CuSb (space group P2<sub>1</sub>/m), pressurized to 2 GPa
functional: HSE06
density of states within about 0.2 eV of the Fermi level: 0.320 states/eV per atom
mean Fermi velocity: 11.67 10⁵ m/s

C<sub>4</sub>HClN<sub>2</sub>S<sub>2</sub> (space group P2<sub>1</sub>/c)
functional: r2SCAN+D3(BJ)
remark: without LO-TO splitting
highest zone-center phonon frequency: 3171 cm-1

WRhNi<sub>2</sub> (space group P4/mmm), at the lattice parameters of TaRhNi<sub>2</sub>
functional: r2SCAN
elastic constant C12: 206.5 GPa
elastic constant C13: 191.9 GPa
elastic constant C33: 306.5 GPa
elastic constant C44: 140.5 GPa
largest spin moment on one atom: 0.427 μB
Poisson's ratio (Hill average): 0.337

YMn3Zn9 (space group C2/m)
functional: r2SCAN
remark: not the ground state
net magnetic moment: 0.85 μB/atom

chalcopyrite silver thiogallate, +0.8% isotropic strain within the (100) plane
functional: PBEsol
mean electron effective mass: 0.13 m_e

Ti5Pb (space group Cmmm)
functional: r2SCAN
volume: 18.2 Å³/atom

Ti<sub>3</sub>Rh<sub>5</sub>Al<sub>4</sub> (space group Pmm2)
functional: LDA
density of states within about 0.4 eV of the Fermi level: 0.607 states/eV per atom

Y<sub>3</sub>ScGeBiSe<sub>2</sub> (space group Pm)
functional: LDA
theoretical band gap: 0.00 eV

Au<sub>2</sub>AlGaSe<sub>4</sub> (space group I-4)
functional: r2SCAN
formation energy: -0.47 eV/atom

NbRh8 (space group I4/mmm)
functional: vdW-DF2
density of states within about 0.2 eV of the Fermi level: 1.129 states/eV per atom

AgTaO3 (space group Pm-3m), on the lattice of KTaO3
functional: SCAN+rVV10
mean electron effective mass: 0.35 m_e

MgHg<sub>3</sub>Se<sub>2</sub>Te<sub>2</sub> (space group Cmm2)
functional: BEEF-vdW
theoretical band gap: 0.00 eV